Computed values

crystal & symmetry & functional & result \\
\hline
Ba3 O9 Sc4 & P$\bar{3}$1c, No. 163 & HSE & calculated direct band gap 4.93 eV; crystal density 5.33 g cm⁻³; ΔE vs. competing phases 31 meV per atom \\
Ba1 O11 Ta4 & P6$_3$22, No. 182 & r²SCANh & calculated direct band gap 4.94 eV; calculated band gap including spin-orbit coupling 4.61 eV; crystal density 8.06 g cm⁻³; ΔE vs. competing phases 12 meV per atom \\